Calculated properties

r²SCAN+D3(BJ) predicts that a Bi atom occupying a Te lattice site (Bi_Te) in Hf₂Se₃Te (C2/m) (on 1 of 4 sublattice sites) has a D(E) averaged from about 0.4 eV below to about 0.4 eV above EF of 0.181 states/eV per atom.
PBEsol+SOC predicts that WHfTiS6 (P312) has a D(E) averaged from about 0.4 eV below to about 0.4 eV above EF of 0.526 states/eV per atom, a max. atomic spin moment ms of 0.525 Bohr magnetons, a largest absolute orbital contribution to an atom's magnetic moment of 0.055 Bohr magnetons and a mixing energy relative to WTi₂S₆ and WHf₂S₆ in the P3̄1m structure of 1.935 meV per atom.
AM05 predicts that Cs₂RuCl₄Br₂ (I4/mmm) has a D(E) averaged from about 0.4 eV below to about 0.4 eV above EF of 0.474 states/eV per atom, an electron spin polarization in an energy window around EF of -87.18 % and a max. atomic spin moment ms of 1.405 Bohr magnetons.
r2SCAN gives a Sb atom occupying a Ge lattice site (Sb_Ge) in Mg₃Sc₃CuGe₂ (P31m) (on 1 of 6 sublattice sites) a D(E) averaged from about 0.4 eV below to about 0.4 eV above EF of 0.492 states/eV per atom.
PBEsol gives Mg₄TiIn (Amm2) a D(E) averaged from about 0.4 eV below to about 0.4 eV above EF of 0.812 states/eV per atom, an electron spin polarization in an energy window around EF of 8.87 %, a max. atomic spin moment ms of 0.704 Bohr magnetons and a mixing energy relative to Ti₅In and Mg₅In in the Amm2 structure of 124 meV per atom.
PBEsol predicts that Ta₂NbMoCo₈ (P3m1) has a D(E) averaged from about 0.4 eV below to about 0.4 eV above EF of 1.489 states/eV per atom, an electron spin polarization in an energy window around EF of -2.95 % and a max. atomic spin moment ms of 0.304 Bohr magnetons.
HSE06 gives an In atom occupying a Si lattice site (In_Si) in Mn₂Ni₃Si (P6₃/mmc) (on 1 of 6 sublattice sites) a D(E) averaged from about 0.4 eV below to about 0.4 eV above EF of 0.331 states/eV per atom, an electron spin polarization in an energy window around EF of -1.20 %, a total magnetic moment per cell of 56.2 Bohr magnetons and a max. atomic spin moment ms of 4.259 Bohr magnetons.
HSE06 gives a neutral Nb-on-Ir antisite in Ta2NbIr (P42/mmc) (32-atom cell) a D(E) averaged from about 0.4 eV below to about 0.4 eV above EF of 0.451 states/eV per atom.
HSE06 predicts that MgHf₄S₈ (C2/m) has a D(E) averaged from about 0.4 eV below to about 0.4 eV above EF of 0.289 states/eV per atom.
PBEsol gives Ag₃TeSe₄ (Pmn2₁) a D(E) averaged from about 0.4 eV below to about 0.4 eV above EF of 0.504 states/eV per atom, a G_VRH of 4.40 GPa, a Hill-averaged Young's modulus of 12.80 GPa, a Poisson's ratio (Hill) of 0.456, a longitudinal acoustic velocity (polycrystalline average) of 3.029 km/s and a speed of sound (shear waves, polycrystal) of 0.863 km/s.
optB88-vdW predicts that CaAuBi (F4̄3m) has a D(E) averaged from about 0.4 eV below to about 0.4 eV above EF of 0.148 states/eV per atom.
r2SCAN gives a B atom occupying a C lattice site (B_C) (site 2 of 8) in MoSi₇C₈ (P3m1) (x_B = 12.5%) a D(E) averaged from about 0.4 eV below to about 0.4 eV above EF of 0.153 states/eV per atom.